Calculated properties

cesium iron selenide CsFe2Se3 (Cmcm), (110) facet, 14.8 Å slab by DFT-r2SCAN (remark: doubtful) → vacuum work function 3.66 eV
Dy1 I1 S1 (Pmmn), ultrathin sheet, 1-layer by LDA+U (remark: not the ground state) → net magnetic moment μ 1.67 Bohr magnetons per atom
ilmenite NiTiO3, Bi-for-Ti substitution, 12.5% Bi-doped by DFT-PBEsol (remark: not the ground state) → a-axis length 5.070 Å, c-axis length 13.58 Å, average distance from the dopant site to its 6 nearest neighbors 2.249 Å, ΔV_atom/V_atom 2.952 %
MnCoPd2Ni8 (I4mm) by MACE-MPA-0 (machine-learned potential) → shear sound speed (polycrystalline) 3.046 km s⁻¹, θD from the mean sound velocity 443.4 K
ordered Hf0.25Zr0.75Bi (Pmmn), neutral Zr vacancy (next to 6 Bi, 1 Hf and 3 Zr), calculated in a cell of 32 atoms by DFT-HSE06 → density of states within about 0.4 eV of the Fermi energy 0.487 states/eV per atom
intermetallic Ti2MoCu (Fm-3m) by N12 → density of states within about 0.4 eV of the Fermi energy 0.848 states/eV per atom
intermetallic CaPt4Au8 (C2/m), neutral Au vacancy (next to 5 Au, 1 Ca and 4 Pt), 26-atom host supercell, chemical potentials taken from the elemental phases by DFT-r2SCAN → energy of formation 0.62 eV
intermetallic MoCr, (110) thin film, thickness ≈ 10 Å by DFT-PBEsol → a-axis length 2.984 Å, unit-cell parameter b 4.219 Å, mean nearest-neighbour (NN) spacing 2.518 Å, z_max − z_min of the atomic positions 8.404 Å
intermetallic TiTaW2 (F-43m), neutral W vacancy (next to 4 Ta and 4 W), calculated in a cell of 32 atoms by DFT-r2SCAN → density of states within about 0.4 eV of the Fermi energy 0.950 states/eV per atom
Au2SiO3 (Cc) by DFT-r2SCAN → mass density 9.058 g/cm3, a-axis length 6.451 Å, conventional unit-cell parameter β 110.5 deg, average distance from Si to its 4 nearest neighbors 1.635 Å
Pt9ZnSn2 (P4/mmm) by r2SCAN+SOC → density of states within about 0.4 eV of the Fermi energy 0.497 states/eV per atom
indium tin bromide InSnBr3 (R3c) by DFT-r2SCAN → calculated Eg (direct) 1.784 eV
Au1 Ba2 Br1 O2 (R-3m), S-for-Br substitution, substitution level 1/4 by r2SCAN+D3(BJ)-ATM → net magnetic moment of the simulation cell (spin only) 0.997 μB, largest local spin magnetic moment μ_spin 0.190 μB
vanadium nickel silicide VNi2Si3 (P-4m2), Ti-for-vanadium substitution, substitution level 1/4 by r2SCAN+SOC → density of states within about 0.4 eV of the Fermi energy 0.523 states/eV per atom
strontium palladium phosphide Sr2Pd4P3 (I-4m2), (100) facet, 4.2 Å slab by DFT-HSE06 → calculated bandgap energy 0.00 eV
Mg3Nb6O11 (P-3m1), Cu substituting for Mg (4-fold site), 1 in 6 by MS-PBEl (remark: doubtful) → net magnetic moment of the simulation cell (spin only) 0.341 μB, largest local spin magnetic moment μ_spin 0.105 μB
Ag2 Au5 Cu1 In6 Sn2 (Fmm2) by DFT-PBEsol → atomic volume 20.0 Å³ per atom
GaAl3As3Sb (P3m1), neutral As vacancy (next to 3 Al and 1 Ga), 32-atom cell, from the pure elements by DFT-r2SCAN → energy of formation 4.19 eV
ordered CdS0.5Se0.5 (Pmmn), (100) facet, 7.8 Å slab by DFT-HSE06 → CBM depth below vacuum 4.62 eV
In4 N1 P3 (Pmm2), neutral P on the In site (next to 1 N), 32-atom host supercell, chemical potentials taken from the elemental phases by DFT-HSE06 (remark: doubtful: it includes the strain energy of another functional's geometry) → energy of formation 1.76 eV
intermetallic Ba3Sr4 (I4/mmm), (101) facet, 9.5 Å slab by DFT-HSE06 (remark: doubtful: it includes the strain energy of another functional's geometry) → γ_surf 0.34 J/m²
cesium silver oxide CsAgO (I4/mmm), Pb-for-Ag substitution, substitution level 1/12 by DFT (LDA) (remark: doubtful: it includes the strain energy of another functional's geometry) → substitution energy E_sub 0.50 eV
A15 Mo3Ir, Hf-for-Mo substitution, substitution level 1/24 by PET-OMat-S (machine-learned potential) → substitution energy E_sub -0.51 eV
intermetallic Sr2Pt3Zn6 (P-62m), (10-10) facet, 13.3 Å slab by DFT-PBEsol → density of states within about 0.2 eV of the Fermi energy 0.417 states/eV per atom
L12 FePt3 (Pm-3m), Sc-for-Pt substitution, substitution level 1/24 by DFT-PBEsol (remark: not the ground state) → a-axis length 3.865 Å, average distance from the dopant site to its 12 nearest neighbors 2.746 Å, ΔV_atom/V_atom 0.554 %
hexagonal ZrO (P-62m), Y-for-Zr substitution (6-fold site), substitution level 1/18 by DFT-PBEsol → density of states within about 0.4 eV of the Fermi energy 0.112 states/eV per atom
intermetallic PdAl2 (Fm-3m) by WC → density of states within about 0.4 eV of the Fermi energy 0.398 states/eV per atom
gold antimonide Au8Sb, (110) thin film, thickness ≈ 13 Å by DFT-PBEsol → density of states within about 0.2 eV of the Fermi energy 0.393 states/eV per atom
HfIrCoAl (F-43m), (110) surface, 4.3 Å film by DFT-PBEsol → net magnetic moment μ 0.00 Bohr magnetons per atom
Ta2Cr2O11 (R-3m), sheet, 1 layer by r2SCAN+rVV10 → ΔEf -2.34 eV per atom
Ru5Pt3Al8 (Pm-3m) by v2-sregTM → optical constant n at 193 nm 2.475, k (193 nm) 1.430
potassium strontium niobium oxide KSrNb2O6 (Cmmm), C-for-O substitution (site 1 of 2), substitution level 1/18 by DFT-HSE06 → substitution energy E_sub 5.93 eV